formula, system, functional, remark, result
"oxygen interstitial defect in a-In-Ga-O, In/Ga = 2/1", "at a site where it rests at charge 0 as a peroxide ion, with O bonded to Ga at 1.90 Å, In at 2.28 Å, and O bonded to Ga at 1.89 Å, In at 2.48 Å", r²SCAN, "a learned potential made the glass; not checked against measurements, and a related check on crystals missed; a single hole may be bound too weakly; one site in one model; a lower form of another sort isn't counted", effective correlation energy U -0.24 eV
gas-phase dissociation Sn(CH2SiMe3)Cl3⁺ → SnCl3 + CH2SiMe3⁺ (rearranged), -, ωB97M-V//ωB97X-D3(BJ), not checked against measurements; the ion is at best metastable, dissociation energy at 0 K -0.19 eV